Calculated properties

formula  symmetry  case  method  electron affinity [eV]
KGdPdO3(100) surface  C2/m  t_film = 6.3 Å  HSE06  1.83
KBr2(010) surface  C2/m  t_film = 4.9 Å  HSE06  3.56
SrAg2GeS4(010) surface  Pmn21  t_film = 13.0 Å  PBEsol  4.14
AgGeSiP3(010) surface  Cm  t_film = 7.5 Å  HSE06  4.94
SrCO3(110) surface  Ama2  t_film = 8.0 Å  r2SCAN  1.12
K5CuSb2  R-3m  (10-10) surface, 5.1 Å film  BLYP  0.55
ordered In0.5Ga0.5P(11-20) surface  R-3m  t_film = 9.9 Å  r2SCAN  4.11
AgAlS2(010) surface  Pna21  t_film = 11.8 Å  r2SCAN  3.72